DFT results

| Formula | Symmetry | Case | Theory | Remark | Result |
|---|---|---|---|---|---|
| monoclinic HfO2 | P21/c | Nb on Hf's site next to Si on Hf's site, charge +1, C1 symmetry | DFT (r2SCAN) | - | mean distance from Si to 3 O neighbours (for the defect's Si) 1.664 Å; net spin moment 0 μB |
| hydroxylated (1̄11) surface of monoclinic ZrO₂, with 4.5 bridging OH groups per nm² | - | bis(dimethylamino)dimethylsilane adsorbed, surface cell area 1.33 nm², p = 10 Pa | transition-state theory on rev-vdW-DF2//r2SCAN+rVV10 | not checked against measurements; includes a rearrangement of the surface | log10 of the equilibrium fractional coverage by the intact molecule, ignoring reactions (250 °C) -5.8 |
| W(CO)6 adsorbed on a free monolayer of h-BN | - | coverage 0.74 per nm², intact | rev-vdW-DF2//r2SCAN+rVV10 | not checked against measurements | adsorption energy (negative if bound) -0.33 eV |
| amorphous 3:1:1 indium-gallium-zinc oxide | - | O atom (bonded to 2 In, 1 Ga and 1 Zn at 1.80 to 2.22 Å), melt-quench model no. 2, without defects | DFT (r2SCAN) | such values missed their lab check; a learned potential made the glass | quadrupole coupling C_Q of ¹⁷O -2.29 MHz; field-gradient asymmetry η 0.60 |
| otherwise clean Si(001)-2×1 with an in-plane strain of +1.5% | - | reaction H* + H* → H2(g) (recombinative desorption) at neighbouring atoms of two dimers in one row (Si-H and Si-H), 2.44 nm² surface cell | r2SCAN+rVV10 | this method missed its lab check on barriers; a bare dimer is flat rather than buckled in some state; on this stretched face a flat dimer may be lower | activation barrier 2.26 eV; reverse barrier (from the adsorbed products) 0.17 eV |
| wz-AlN with a cation-site Sc concentration of 8.33% | - | (0001) film, εxx = εyy = -2%, single SQS cell (Al₄₄Sc₄N₄₈), lowest unconstrained switching pathway found, 48 f.u. switched | DFT (r2SCAN) | not checked against measurements | switching barrier 82.6 meV per formula unit |
| β-Ga₂O₃ | - | C_O, on O bonded to 3 Ga at 1.91 Å on average, magnetization 0 μB per cell at charge +2 and 1 μB per cell at charge +1, not the lowest-energy form at charge +1 | hybrid DFT (HSE06) | one charge is never the lowest (negative U); from an extrapolated curve; such barriers missed their lab check, and real ones can be far lower | classical capture barrier from the configuration-coordinate curves (electron capture at charge +2) 0.00 eV |
| gaseous AsOF2⁻ | - | singlet, anion of: difluorooxoarsenic | ωB97X-D3(BJ) | - | zero-point energy 0.181 eV |
| reaction Ti(N(CH3)2)2* → Ti(N(CH3)2)* + N(CH3)2* on Si-terminated C49-TiSi2(021) (axes a < c < b) | - | - | rev-vdW-DF2 | - | Ti-N distance in the transition state (breaking bond) 2.90 Å; magnitude of the transition state's imaginary frequency (rigid slab) 53 cm-1; net Bader charge on the adsorbate in the transition state 0.23 e; zero-point correction to the forward barrier -0.03 eV |
| aqueous-phase Si–H scission by OH⁻ in the SiH(SiH₃)₂-H cluster model of Si | - | 6 added explicit waters, c(etchant) = 1 mol/L, along the associative path | PBE0-D3(BJ)/SMD//B3LYP-D4 | this method missed its lab check | Gibbs energy of the reactant complex relative to the separated reactants (25 °C) 25.4 kJ/mol; Gibbs energy of the first transition state relative to the separated reactants (Si-O forms, 25 °C) 53.1 kJ/mol; Gibbs energy of the intermediate relative to the separated reactants (adduct, 25 °C) 36.8 kJ/mol; Gibbs energy of the second transition state relative to the separated reactants (Si-H breaks and H transfer, 25 °C) 63.5 kJ/mol; Gibbs energy of the product complex relative to the separated reactants (25 °C) -47.9 kJ/mol |
| CH₃CHCH(ads) → CH₃CCH(ads) + H(ads) on Ni-terminated δ-Ni₂Si(100) (axes b < a < c) | - | - | rev-vdW-DF2 | - | C-H distance in the transition state (breaking bond) 1.72 Å; magnitude of the transition state's imaginary frequency (rigid slab) 705 cm-1; net Bader charge on the adsorbate in the transition state -1.01 e; zero-point correction to the forward barrier -0.17 eV |
| RhSi | #62 | Si lattice sites left vacant at random, concentration 6% on the silicon sublattice, 3.0 per 100 sites overall, frozen ions, orientationally averaged | r2SCAN + Kubo-Greenwood on PBEsol geometries | not checked against measurements; may be somewhat high, as the method gives the perfect crystal a resistivity too; the host has few or slow carriers, so it may be off severalfold | residual resistivity 161 μΩ cm; residual resistivity per defect concentration 54 μΩ cm per % of sites |
| Sr-Mo co-doped m-ZrO₂ (P21/c), 3.12 cat% Sr and 3.12 cat% Mo | - | zero pressure, one Zr₃₀SrMoO₆₄ SQS | hybrid DFT (HSE06) | not checked against measurements | mean optical permittivity 4.56 |
| amorphous In-Ga oxide (In:Ga = 3:1) | - | Ga atom (neighbours O at 1.86, 1.92, 1.94, 1.98 and 2.04 Å; nearest metal In at 3.07 Å; 2.44 Å from the defect) at interstitial H (charge +1; as a hydroxyl; nearest metals Ga at 2.4 Å, In at 2.5 Å, Ga at 2.5 Å, In at 2.5 Å and In at 2.6 Å) | HSE06 on r2SCAN geometries | such values missed their lab check; a learned potential made the glass; the structure isn't a minimum in HSE06 | quadrupole coupling C_Q of ⁷¹Ga 20.7 MHz; field-gradient asymmetry η 0.84 |
| pristine TiN(100) | - | reaction SiMe2(NMe2)2 → C6H17N2Si* + H* (by C-H scission, on the surface's metal atoms; SiMe2(NMe2)2 = bis(dimethylamino)dimethylsilane), surface cell area 1.16 nm², p = 10 Pa | transition-state theory on r2SCAN+rVV10 | this method missed its lab check on sticking probabilities; with estimated vibrations | log10 of the prefactor of the reaction from the adsorbed state in s⁻¹ (250 °C) 11.1; log10 of the rate constant of the reaction from the adsorbed state in s⁻¹ (250 °C) -3.2 |
| amorphous indium-zinc oxide (1:2 In:Zn) | - | O atom (bonded to 1 In and 3 Zn at 1.91 to 2.12 Å), melt-quench model no. 1, without defects | r2SCAN with semicore states | such values missed their lab check; a learned potential made the glass | quadrupole coupling C_Q of ¹⁷O 2.82 MHz |
| W (110), bare | - | reaction [C2H5S]* + HfCl4 → Cl* + [C2H5S]HfCl3 at a full inhibitor layer of diethyl disulfide (bound by Et2S2 → 2 C2H5S*; 2.7 per nm²), surface cell area 1.48 nm², p = 10 Pa | transition-state theory on r2SCAN+rVV10 | not checked against measurements; from a constrained structure, not a true saddle; with estimated vibrations | log10 of the net rate per site in s⁻¹, ignoring competing reactions (150 °C) -6.4; log10 of the net rate per site in s⁻¹, ignoring competing reactions (250 °C) -4.2; log10 of the net rate per site in s⁻¹, ignoring competing reactions (350 °C) -3.2 |
| wurtzite AlN with Hf on 6.25% of the cation sites and compensating vacancies on 2.08% of the cation sites | - | (0001) film at -3% biaxial strain, one quasi-random Al44Hf3N48 cell | DFT-LDA | the same calculation in r2SCAN+rVV10 missed its lab check | electromechanical coupling kt² 4.1 % |
| 2H-WS2 | P63/mmc | Cl on S's site next to N on S's site, 2H polytype, at the measured lattice, charge 0, C3v symmetry, local vibrational mode: the 2nd highest of 3 | DFT (r2SCAN) | - | isotope shift of the harmonic wavenumber (¹⁵N in place of ¹⁴N at the defect's N) -17.8 cm-1; isotope shift of the harmonic wavenumber (³⁷Cl in place of ³⁵Cl at a nearby Cl) -0.6 cm-1 |
| ZrO₂ in the polar orthorhombic Pca2_1 structure with Gd replacing 12.5% and Si replacing 6.25% of the cations, charge-balanced by vacancies on 3.12% of the O sites | - | fully relaxed, one Zr₂₆Gd₄Si₂O₆₂ special quasirandom structure (SQS), single-domain, x_1 along the long axis and x_3 along P, with P referenced to fluorite | r2SCAN+rVV10 | the polar phase is strongly distorted | clamped-ion elastic constant C33 416 GPa |
| NH3 adsorbed on β-Si3N4(0001) with 6.0 F and 6.0 NH per nm² | - | coverage 0.67 per nm², intact | RPA@PBEsol//r2SCAN+rVV10 | not checked against measurements | adsorption energy (negative if bound) -0.34 eV |
| Ir | - | aluminum–vacancy pair moving on the iridium sublattice, path: the lowest for long-range travel | RPBE | the same calculation in PBEsol missed its lab check | lowest principal value of the saddle's elastic dipole less the ground state's orientation average (positive if it expands the crystal) -1.9 eV; middle principal value of the saddle's elastic dipole less the ground state's orientation average (positive if it expands the crystal) 3.2 eV; highest principal value of the saddle's elastic dipole less the ground state's orientation average (positive if it expands the crystal) 14.2 eV |
| an isolated pair of neutral N and Pt atoms | - | lowest electronic state found, classical scattering by the repulsive part of the potential, by centre-of-mass energy | scalar-relativistic MP2 | not checked against measurements | momentum-transfer cross section (at 100 eV) 2.69 Å²; momentum-transfer cross section (at 300 eV) 1.70 Å²; momentum-transfer cross section (at 1000 eV) 0.896 Å²; momentum-transfer cross section (at 3000 eV) 0.428 Å² |
| InP (110) surface, bare before adsorption, with 4.1 × 10¹⁴ F atoms/cm² adsorbed | - | 1.47 nm² surface cell | r2SCAN+rVV10 | a rebuilt layer, which a real surface needn't reach | mean Bader charge before the modification (lifted surface P bonded to 4 F of the added atoms) -0.82 e; mean Bader charge after the modification (lifted surface P bonded to 4 F of the added atoms) 2.58 e; mean length of the intact back bonds to In before the modification (lifted surface P bonded to 4 F of the added atoms) 2.509 Å; mean length of the intact back bonds to In after the modification (lifted surface P bonded to 4 F of the added atoms) 2.683 Å |
| (101) face of alpha-cristobalite SiO₂ carrying 4.9 hydroxyls per square nanometre as single silanols | - | Si atom (in Cl4H2NSi2; bonded to N, Cl and Si, and to O of the surface) of the adsorbed product of the step O-Si(SiCl3)Cl2* + NH3 → O-Si(SiCl3)Cl(NH2)* + HCl (earlier: Si2Cl6 binds at O-H and loses Cl as HCl; SiCl3 = trichlorosilyl), coverage = 0.61/nm2 | r2SCAN ΔSCF on r2SCAN+rVV10 geometries | not checked against measurements; the product may have lower forms | core-level Si 2p3/2 binding-energy shift (relative to Si bonded to 3 Cl and Si in gaseous Si2Cl6) -1.02 eV; initial-state part of the Si 2p3/2 shift (relative to Si bonded to 3 Cl and Si in gaseous Si2Cl6) -0.69 eV; final-state (screening) part of the Si 2p3/2 shift (relative to Si bonded to 3 Cl and Si in gaseous Si2Cl6) -0.33 eV |
| amorphous 1:3:2 indium-gallium-zinc oxide | - | O atom (of a hydroxyl; neighbours Ga at 1.89 Å (which has 4 O), Zn at 2.10 Å (4 O); H at 0.970 Å; 0.97 Å from the defect) at interstitial H (charge +1; as a hydroxyl; nearest metals Ga at 2.3 Å, Zn at 2.4 Å, Ga at 3.3 Å, Zn at 3.3 Å and Zn at 3.4 Å) | r2SCAN ΔSCF | a learned potential made the glass; without the cell's charged background, about 0.2 eV higher per unit of positive charge | core-level O 1s binding-energy shift (relative to its element's mean in the defect-free film) 1.80 eV |
| H interstitial near the amorphous ZrO₂/amorphous Al₂O₃ interface | - | z = 5.8 Å into a-ZrO₂ (z = 0 at interface 2), nearest bonded atoms 1 O at q = +1 and 2 Zr at q = -1, εF = ε_VBM of a-ZrO₂, μ set by molecular H₂ | HISS | one site in one model; not checked against measurements | formation energy (charge +1) -4.31 eV; formation energy (charge -1) 4.97 eV |
| wurtzite InN | P63mc | P on N's site | DFT (r2SCAN) | - | distance from the P atom to its nearest neighbour, In (charge 0) 2.41 Å; displacement of the P atom from the lattice site (charge 0) 0.03 Å |
| Ru(0001), with a quarter layer of O in hcp hollows (2×2) | - | O atom (in Cl3OW; bonded to W) of reacted WOCl4 (split into Cl3OW (on O and Ru) and Cl (on Ru)), coverage 0.99 per nm² | RPBE ΔSCF on r2SCAN+rVV10 geometries | not checked against measurements; other products may be lower | core-level O 1s binding-energy shift (relative to O bonded to W in gaseous WOCl4, after adding the adsorbate-free surface's work function) -3.53 eV |
| (111) surface of SrF₂ | - | reaction Sr(Me2amd)* + F* → Sr vacancy + SrF(Me2amd)(g) (Me2amd = N,N'-dimethylacetamidinate) at a top Sr atom (originally bonded to 7 F), 1.29 nm² surface cell | HSE06-D3(BJ)//r2SCAN+rVV10 | not checked against measurements | desorption energy of the etch product 5.77 eV |
| c-C(O)CCHCHCHCCH₂CH₂/Rh(211) | - | - | optB88-vdW//rev-vdW-DF2 | the same calculation in rev-vdW-DF2 missed its lab check | formation energy (against H2O(g), CH4(g) and H2(g)) 7.23 eV |
| Si₀.₅Ge₀.₅(001)-(2×1) with H background coverage around the reaction site, fully strained to Si (−2.0%) | - | reaction Ge2H6(g) → GeH3* + GeH3* (dissociative adsorption; GeH3 goes to the Si atom and GeH3 to the Ge atom) at the two atoms of one dimer (bare Si and bare Ge), 2.36 nm² surface cell | HSE06-D3(BJ)//r2SCAN+rVV10 | not checked against measurements; one random arrangement of the alloy | adsorption energy before reaction (negative if bound) -0.83 eV; reaction energy (from the separated reactants to the product, at the best site found) -2.58 eV |